Task: estimate the DD-PBE0 on HSE06 geometries result for substitutional C on the O site neighboring an O vacancy defect (C$_{\mathrm{O}}$–Vac$_{\mathrm{O}}$) in polar orthorhombic HfO$_2$ [Pca2$_1$] (charge +3, spin 1/2, on the O site with 3 Hf at a mean 2.10 Å and the O site with 4 Hf at a mean 2.18 Å, about C1 symmetry, nucleus: Hf with 6 O at 2.02 to 2.18 Å, 2.99 Å from the atom with the most spin) (remark: the electron may be partly the host's own; the isotropic part lacks core polarization).
Answer: isotropic component of the ¹⁷⁷Hf hyperfine tensor 12.2 MHz and ¹⁷⁷Hf anisotropic hyperfine parameter b (A∥ = a + 2b) 2.60 MHz